harmonic transition-state theory on r2SCAN+rVV10//rev-vdW-DF2 gives Rh–acac bond scission in Rh(acac)(CO)₂* yielding Rh(CO)₂* + acac* on Rh(211) precovered by 5.6 Al per nm² (1.78 nm² cell, acac: acetylacetonate) (remark: the same calculation in rev-vdW-DF2 missed its lab check on clean surfaces' barriers; it may split as it lands; the barrier may be too high, as the path starts above the reactants' lowest state; the slab's lower magnetic state isn't used; may be too fast, as any rise to the separated fragments isn't counted; further bonds break past the saddle) a log10 of the rate constant of the forward reaction in s⁻¹ at 200 °C of -6.3, a log10 of the rate constant of the forward reaction in s⁻¹ at 300 °C of -2.7 and a log10 of the rate constant of the forward reaction in s⁻¹ at 400 °C of -0.1.
optB88-vdW on rev-vdW-DF2 geometries predicts that an ordered monolayer of the alkyne C10H18 (R-C≡CH → RCC* + ½ H2, R = octyl) on uncoated RuAl(110) substrate (3.19 molecules per nm², 2 per cell) (remark: not checked against measurements; r2SCAN+rVV10's magnetism here may be an artefact) has an average reaction energy per adsorbate (uncoated surface and gas as reference, negative = favourable) of -2.77 eV.
r2SCAN + T-matrix and Boltzmann transport predicts that an interstitial sodium atom in B4 zinc oxide (charge +1, no free-carrier scattering, 1e20 defects/cm³, averaged over directions) (remark: this method missed its lab check on dopants that give free carriers; the defect's scattering is probably a little low) has a κL (300 K, boundary MFP 20 nm) of 8.62 W/(m·K), a κL (300 K, boundary MFP 100 nm) of 15.2 W/(m·K) and a κL (300 K, boundary MFP 1000 nm) of 24.3 W/(m·K).
r2SCAN on HSE06 geometries predicts that a sulfur dopant on an oxygen site in monoclinic zirconia (charge -1, spin 1/2, on the O site with 3 Zr at a mean 2.09 Å, about C1 symmetry, nucleus: O with 4 Zr at 2.14 to 2.23 Å, 2.17 Å from the atom with the most spin) has a ¹⁷O quadrupolar coupling constant CQ of -0.86 MHz and a net unpaired spin inside the atomic Voronoi polyhedron of 0.031 electrons.
HSE06-D3(BJ)//r2SCAN+rVV10 gives the etch step (*N)3SiF + CF4(g) → (*N)2SiF2 + *N(CF3) (CF4 breaking the Si-N back bond) on F/NH-terminated a-Si₃N₄ (4.3 F/nm², 4.3 NH/nm²) (at the Si that starts bonded to F at 1.58, N at 1.73, N at 1.77 and N at 1.80 Å, whose 1.73 Å bond breaks, 1.16 nm² cell) (remark: a structure isn't fully relaxed; its electronic state is in doubt; one patch of a glass that a learned potential made; one site of one small amorphous model; the surface is metastable, as it has a lower form) a calculated band gap of the thin slab at the transition state, including surface states of 1.13 eV.
r2SCAN+rVV10 in VASP gives EtSH adsorbed on TiN(111), with a full layer of F in the places of the next N (coverage 1.08 per nm², intact) (remark: not checked against measurements; an idealized termination) an E_slab+ads − E_slab − E_ads,free of -0.31 eV.
LC-ωPBE-D3(BJ)/SMD//B3LYP-D4 predicts that InCl₂(H₂O)–SbH₂ + H₃O⁺(aq) (In–Sb acid hydrolysis, InSb cluster model) (3 further explicit waters, etchant at 1 mol/L, hydrolysis) (remark: this method missed its lab check; the metal has fewer neighbors than in many solids, so may react far more easily than its film; the metal may hold too few waters; ωB97M-V's barriers on metals are below measured ones) has a log₁₀(k_TST/s⁻¹) per bond (25 °C, [etchant] = 1 M) of -2.5.
r2SCAN + T-matrix and Boltzmann transport predicts that K on Ga's site in beta-Ga2O3 (space group C2/m) (octahedral Ga site, charge -2, no free-carrier scattering, 1e20 defects/cm³, averaged over directions) (remark: this method missed its lab check on dopants that give free carriers; the defect's scattering is probably a little low) has a κL (300 K, defect IFC perturbation only) of 13.8 W/(m·K).
r2SCAN+rVV10 gives polar orthorhombic (Pca21) Hf0.5Zr0.5O2 with Ba on 3.12% of the cation sites and W on 3.12% of the cation sites (stress-free, one quasi-random Hf15Zr15BaWO64 cell, uniform polarization reversal through the tetragonal structure) (remark: not checked against measurements; the tetragonal structure is no minimum here, so the path may pass by others) an activation barrier for ferroelectric switching of 46.1 meV per formula unit, a reaction energy of polarization switching, E_final − E_initial, without dopant rearrangement of -10.6 meV per formula unit and a ferroelectric polarization Ps along c, half of the total reversal 2P_s of 52.3 μC/cm².
binary-encounter-Bethe (BEB) theory on G0W0 levels//ωB97X-D3(BJ) gives gaseous ScEt2(NH2) (name: amidodiethylscandium) (remark: not checked against measurements) an electron collisional ionisation rate coefficient in a Maxwellian plasma with kT_e = 2 eV of 1e-15 m³/s, an electron collisional ionisation rate coefficient in a Maxwellian plasma with kT_e = 3 eV of 6.3e-15 m³/s, an electron collisional ionisation rate coefficient in a Maxwellian plasma with kT_e = 5 eV of 3.4e-14 m³/s and an electron collisional ionisation rate coefficient in a Maxwellian plasma with kT_e = 10 eV of 1.5e-13 m³/s.
r2SCAN ΔSCF predicts that an O atom (neighbours Zn at 1.90 Å (which has 5 O), Zn at 1.94 Å (4 O), Zn at 1.95 Å (4 O)) in amorphous Ga-Zn oxide (Ga:Zn = 1:1) (defect-free, quenched sample 5) (remark: not checked against measurements; a learned potential made the glass) has an O 1s binding energy relative to the average for oxygen in the defect-free film of -0.82 eV.
HSE06 (relaxed in HSE06) gives H_O in a-InWO (In:W = 14:1) (mean over sites) (remark: a learned potential made the glass; not checked against measurements; the RPA puts such levels lower in energy; single trapped electrons weren't searched, and may be lower in hybrids; some of its traps are shallow in r2SCAN, and may ionise in a larger cell; leaves out sites that trap nothing; at some sites another trap is over 1 eV lower) a (+/-) CTL below the CBM of -1.12 eV and an energy of the conduction band minimum relative to the (+1/-1) transition level, after any downhill hop at each charge of -1.21 eV.
RPBE//r2SCAN+rVV10 predicts that the etch step (*CH2)SiF(CH3)2 + HCl(g) → *CH3 + SiClF(CH3)2(g) (HCl breaking the last Si-C back bond) on α-cristobalite SiO₂(101) slab terminated by 4.9 single Si–OH groups per nm² of surface (1.63 nm² cell) (remark: r2SCAN+rVV10 missed its lab check on barriers) has a forward barrier from the adsorbed state of 1.82 eV, an ETS (relative to separated reactants) of 1.74 eV and a reverse barrier from the adsorbed products of 2.64 eV.
rev-vdW-DF2//r2SCAN+rVV10 predicts that the ligand transfer O* + CH3COCl → O-CO(CH3)* + Cl*, which hands Cl to a top Mo atom (originally bonded to 6 O) on bare α-MoO3(010) (1.29 nm² cell) (remark: not checked against measurements; the slab may be too thin) has an activation energy Ea, referenced to the adsorbed state of 1.25 eV, an ETS relative to the separated reactants of 0.96 eV, an activation barrier in the reverse direction of 0.57 eV and an effective barrier, defined as the largest rise from any state to a later state of 1.25 eV.
DD-PBE0 on HSE06 geometries predicts that interstitial Mg in diamond cubic Si (space group Fd-3m) (charge +1, spin 1/2, about Td symmetry) (remark: probably depends on the cell's size; sensitive to the k-mesh) has an integrated spin density summed over all Mg sites of 0.09 electrons and an integrated spin density summed over all Si sites of 0.91 electrons.
ωB97M-V/SMD//B3LYP-D4 gives the reaction of the H₂F₃⁻ anion with Si(CH₃)(NH₂)₂–NHSiH₃ (model compound for SiCN) that cleaves the Si–N linkage in water (3 further explicit waters, etchant at 1 mol/L, associative path) (remark: this method missed its lab check; in ωB97M-V/SMD it lies below a neighboring minimum, so is no barrier from that side) a G_rel of the 4th TS (H transfer, 25 °C, zero at separated reactants) of -31.3 kJ/mol.
DD-PBE0 on r2SCAN geometries gives an excess Zn atom in BPSG with B:P:Si = 3:2:14 (mean over cells' lowest sites) (remark: not checked against measurements; the glass is a bond-switching model) a (2+/+) CTL above the VBM of 5.30 eV and a (+/0) CTL above the VBM of 5.45 eV.
LAK on r2SCAN geometries gives an O atom (bonded to 2 In and 2 Zn at 1.92 to 2.28 Å) in amorphous 2:1:3 indium-gallium-zinc oxide (defect-free, quenched sample 5) (remark: such values missed their lab check; a learned potential made the glass) an electric quadrupole coupling constant C_Q of the O-17 nucleus of 1.96 MHz.
harmonic transition-state theory on rev-vdW-DF2 gives SiI₂N(C(CH₃)(NCH(CH₃)₂))(CH(CH₃)₂)* → SiIN(C(CH₃)(NCH(CH₃)₂))(CH(CH₃)₂)* + I* on the Co/Si-terminated CoSi(100) surface (remark: this method missed its lab check on barriers; close to its periodic image, so may depend on the cell's size) a log10 of the rate constant of the forward reaction in s⁻¹ at 200 °C of 10.8, a log10 of the rate constant of the forward reaction in s⁻¹ at 300 °C of 11.1, a log10 of the rate constant of the forward reaction in s⁻¹ at 400 °C of 11.4 and a log10 of the reverse rate constant in s⁻¹ at 300 °C, per site at unit coverages of 5.1.
binary-encounter-Bethe (BEB) theory on Hartree-Fock orbitals with an ωB97M-V threshold gives gaseous Zn(NEt2) (name: (diethylamido)zinc) (remark: not checked against measurements) an electron collisional ionisation rate coefficient in a Maxwellian plasma with kT_e = 2 eV of 1e-15 m³/s and an electron collisional ionisation rate coefficient in a Maxwellian plasma with kT_e = 3 eV of 5.5e-15 m³/s.
ωB97X-D3(BJ) gives the reactant complex of the gas-phase insertion Si(CH3)3(N(CH3)2) + SiHCl → CH3N(CH3)Si(CH3)2SiHClCH3 (singlet) a length of the Si–C bond that is cleaved in the reaction of 1.86 Å, a Si-C MBO (bond broken on reaction) of 1.19, an internuclear distance R(Si–Si) of the bond created by the reaction of 3.07 Å, a MBO(Si–Si) for the bond made in the reaction of 0.04, a d(Si–C) for the bond formed by the reaction of 3.34 Å and a Mayer bond order of the Si–C bond formed in the reaction of 0.00.
HSE06 gives Mg on In's site next to Mg on In's site in bixbyite In2O3 (space group Ia-3) (charge -1, spin 1/2, on the In site with 6 O at a mean 2.18 Å and the In site with 6 O at a mean 2.19 Å, about C1 symmetry, nucleus: Mg with 6 O at 2.10 to 2.18 Å, part of the defect, 2.1 Å from the atom with the most spin) (remark: this charge is never the stable one) a net unpaired spin inside the atomic Voronoi polyhedron of -0.007 electrons, a site-projected net spin of s character (PAW sphere) of -0.001 electrons, a site-projected net spin of p character (PAW sphere) of -0.002 electrons and an integrated d spin density inside the atomic PAW sphere of -0.001 electrons.
ωB97M-V//r2SCAN+rVV10 gives InMe3 adsorbed on AlN(10-10), with one F on each top Al and one H on each top N (coverage 1.08 per nm², intact) (remark: not checked against measurements) an E_slab+ads − E_slab − E_ads,free of -0.81 eV.
r2SCAN+rVV10//rev-vdW-DF2 predicts that Pt(111) with adsorbed CH₃CH(CH₃)OH (remark: the same calculation in rev-vdW-DF2 missed its lab check) has a chemisorption or physisorption energy (negative if bound) of -0.95 eV and a formation energy taking CH₄(g), H₂O(g) and H₂(g) as reference states of 1.42 eV.
G0W0@ωB97X-D3(BJ)//ωB97X-D3(BJ) predicts that gaseous Ge(CH2SiMe3)Cl3 (name: trichloro(trimethylsilylmethyl)germane) has an IE of occupied level 13, numbered from the top with degenerate levels merged of 16.1 eV and an IE of occupied level 14, numbered from the top with degenerate levels merged of 17.7 eV.
HSE06 predicts that a nitrogen dopant on an oxygen site complexed with a phosphorus dopant on a silicon site in zirconium silicate (space group I4₁/amd, No. 141) (charge -1, spin 1/2, about C1 symmetry, nucleus: N with 1 P at 1.56 Å and 2 Zr at 2.11 to 2.21 Å, part of the defect, 4.37 Å from the atom with the most spin) (remark: this charge is never the stable one) has a ¹⁴N Fermi contact hyperfine constant of 0.58 MHz, an axial part b of the ¹⁴N hyperfine interaction (A∥ = a_iso + 2b) of 0.07 MHz, a CQ(¹⁴N) of 1.46 MHz, a quadrupolar asymmetry parameter ηQ of 0.03 and a net unpaired spin inside the atomic Voronoi polyhedron of 0.001 electrons.
HSE06 on r2SCAN+rVV10 geometries predicts that polar Pca2₁ Hf₀.₇₅Zr₀.₂₅O₂ containing Gd on 12.5% of cation sites together with compensating O-site vacancies on 3.12% of O sites (stress-free, one quasi-random Hf21Zr7Gd4O62 cell, lowest unconstrained path found for polarization reversal in 32 formula units) (remark: 4f levels left out) has a calculated band gap Eg (at the transition state) of 5.50 eV.
r2SCAN+rVV10//rev-vdW-DF2 gives the reaction TaCp(CO)3* → Ta(CO)3* + (Cp)* on N-terminated ε-TaN(10-11) (remark: the same calculation in rev-vdW-DF2 missed its lab check) a forward activation barrier from the adsorbed reactant of 0.40 eV.
r2SCAN predicts that Zn solute in Al1 Mo3 (space group Pm3̄n, No. 223) (rich limits set by the pure elements or spontaneous vacancies, ignoring other compounds) (remark: this method missed its lab check; this route is in doubt) has a Mo-rich equilibrium activation enthalpy of diffusion via V_Mo, with its most stable site as the zero of energy of 7.62 eV and a Q (V_Mo mechanism, equilibrium, Al-rich, from the most stable site) of 5.91 eV.
ωB97M-V/SMD//B3LYP-D4 predicts that the reaction of the HF₂⁻ anion with Sc(OH)F(H₂O)–NHSc(OH)₂(H₂O) (model compound for ScN) that cleaves the Sc–N linkage in water (3 further explicit waters, etchant at 1 mol/L, a path on which the metal first binds the new group) (remark: this method missed its lab check; includes the metal's uptake of water; the metal may hold too few waters; forms with a further bridge, which can be much lower, were left out) has a reactant complex (RC) electronic energy relative to infinitely separated reactants of -171.1 kJ/mol, a TS1 electronic energy relative to the free reactants (Sc-F bond forms) of -162.5 kJ/mol, a relative electronic energy of IM1 with the bond uncleaved and a new non-water group on the metal center (separated reactants as zero) of -213.8 kJ/mol, a TS2 electronic energy referenced to the free reactants (Sc-F bond-forming step) of -187.2 kJ/mol, a ΔE_elec (separated reactants → Int2, bond intact, new metal-bound group other than H2O) of -234.1 kJ/mol and an electronic energy of TS3 (Sc–N bond cleavage and H transfer) relative to separated reactants of -180.1 kJ/mol.
HSE06 gives C on N's site with added H near the interface of Al2O3 on GaN(0001) (1.5 Å into the GaN from interface 1, the Ga face, (0001), of GaN against Al2O3) (remark: one site in one model; its depth differs with its charge) a total spin moment in charge state +3 of 1 μB and a peak single-atom spin from Hirshfeld population analysis, on C, in the +3 charge state of 0.47 μB.
r2SCAN gives an O atom (bonded to 3 In and 1 Zn; 3.47 Å from the defect) at an O vacancy (charge +2; the missing O was bonded to 2 In and 1 Ga; nearest metals In at 2.0 Å, In at 2.3 Å, Ga at 2.5 Å, In at 3.1 Å and In at 3.4 Å) in amorphous 2:1:1 indium-gallium-zinc oxide (remark: not checked against measurements; a learned potential made the glass; includes a lasting rearrangement of the glass; without the cell's charged background, about 0.2 eV higher per unit of positive charge; with the core hole its sign may differ) an O 1s binding energy shift without final-state effects, relative to the O average in the defect-free film of 0.43 eV and a change in the atom's initial-state O 1s binding energy on introducing the defect of 0.28 eV.